1. gas-phase reaction [ZnMe(NEt2)]2 → 2 ZnMe(NEt2): a collision-limit estimate on ωB97M(2)//PBE0-D3(BJ) (remark: not checked against measurements) log10 of the upper-bound first-order rate constant (s⁻¹) in the high-pressure limit at 200 °C 6.1, log10 of the upper-bound first-order rate constant (s⁻¹) in the high-pressure limit at 300 °C 8.5, log10 of the upper-bound first-order rate constant (s⁻¹) in the high-pressure limit at 400 °C 10.1
2. the reaction SiH2F* → SiHF* + H* on Ru(0001): RPBE//rev-vdW-DF2 (remark: not checked against measurements; a bond is so stretched that an adsorbate may be little more than its pieces) reaction energy for separately adsorbed reactants and products -0.16 eV
3. gas-phase reaction Si(nPr)(OMe)3 → Si(nPr)(OMe)2 + OMe: a collision-limit estimate on r²SCAN-D4//PBE0-D3(BJ) (remark: not checked against measurements) log10 of the upper-bound first-order rate constant (s⁻¹) in the high-pressure limit at 200 °C -32.8, log10 of the upper-bound first-order rate constant (s⁻¹) in the high-pressure limit at 300 °C -23.6, log10 of the upper-bound first-order rate constant (s⁻¹) in the high-pressure limit at 400 °C -17.2
4. the gas-phase reaction SiF3(OAc) → SiF3 + OAc: r²SCAN-D4//PBE0-D3(BJ) (remark: not checked against measurements) DH_298 (bond dissociation enthalpy) 476.8 kJ/mol
5. extra S atom at an interstitial site inside free-standing Janus monolayer WSSe in the 2H phase: r²SCAN+rVV10 (remark: the same atoms are lower as another defect; not checked against measurements) binding energy of the free neutral atom to the sheet (positive if bound) -2.30 eV
6. lanthanum- and titanium-doped Pca2_1 HfO₂ with the two dopants on 12.5% and 6.25% of the cation sites respectively and 3.12% of the O sites vacant for charge compensation, no applied stress, random alloy modelled by one Hf₂₆La₄Ti₂O₆₂ SQS, single-domain, axis convention: 1 the longest axis, 3 parallel to P on the fluorite-referenced branch: r²SCAN+rVV10 (remark: not checked against measurements; the polar phase is strongly distorted) stiffness coefficient C44 73 GPa, stiffness coefficient C55 39 GPa, stiffness coefficient C66 82 GPa
7. OH-terminated amorphous Ta₂O₅ (4.7 OH nm⁻²), reaction O-H* + MoF6 → O-MoF5* + HF, lateral cell area: 1.27 nm²: r²SCAN+rVV10 (remark: this method missed its lab check on barriers; a lower path may exist; a proton moves first, over the path's highest saddle; one patch of a glass that a learned potential made; the slab has a lower form) transition-state energy of a proton's move on adsorption (relative to the separated reactants) -0.89 eV
8. formation of SiHF(OH)(GeH₃) and GeH₄ from HF and SiH(OH)(GeH₃)₂ in aqueous solution, undissociated solutes at 1 mol L⁻¹ in pure water, no explicit solvent molecules: ωB97M-V/SMD//B3LYP-D4 (remark: checked against only a few measurements; the continuum hydrates HF too weakly) Gibbs free energy of reaction at 25 °C -129.8 kJ/mol, electronic reaction energy -122.3 kJ/mol
9. Hf₀.₅Zr₀.₅O₂ in the polar orthorhombic Pca2_1 phase, (111) film, +2% biaxial strain, Hf₁₆Zr₁₆O₆₄ SQS cell, homogeneous polarization switching via Pbcm with O crossing the cation planes: r²SCAN+rVV10 transition-state volume per cation 33.64 Å³, theoretical VBM–CBM gap (at the transition state) 4.60 eV
10. loss of one H atom from adsorbed CH₃CH(CH₃)NC(CH₃)(O)NCH(CH₃)CH₃ to the Co(0001) surface, leaving CH₃CH(CH₃)NC(CH₃)(O)NC(CH₃)CH₃* and H*: harmonic transition-state theory on r²SCAN+rVV10//rev-vdW-DF2 (remark: the same calculation in rev-vdW-DF2 missed its lab check on barriers) log10 of the rate constant of the forward reaction in s⁻¹ at 200 °C 9.0, log10 of the rate constant of the forward reaction in s⁻¹ at 300 °C 9.7, log10 of the rate constant of the forward reaction in s⁻¹ at 400 °C 10.1, 300 °C reverse rate constant per site at unit coverages, log10(k/s⁻¹) 7.4
11. gas-phase dissociation TaCl5(thf) → TaCl4(thf) + Cl, thf: tetrahydrofuran: PBE0-D3(BJ)//ωB97X-D3(BJ) (remark: not checked against measurements) dissociation energy at 0 K 3.70 eV
12. addition reaction WO₂Cl₂ + H₂ → WH(O)(OH)Cl₂ in the gas phase: CCSD(T)//ωB97X-D3(BJ) (remark: not checked against measurements; its basis overbinds saddles with such heavy atoms, so the barrier is probably too low) activation enthalpy at 298 K relative to the separated reactants on the singlet surface 156.7 kJ/mol